Simulation summary

When Os on Zr's site in monoclinic ZrO2 in P21/c (charge -1, spin 1/2, about C1 symmetry, nucleus: Os with 6 O at 2.01 to 2.21 Å, part of the defect and with the most spin) is calculated with r2SCAN on HSE06 geometries (remark: transition-metal guests' couplings missed their lab check; the orbital term is left out, and may be large; the isotropic part lacks core polarization; in a test radical the isotropic part was over 25% off the all-electron value), the ¹⁸⁹Os anisotropic hyperfine parameter b (A∥ = a + 2b) is -55.1 MHz.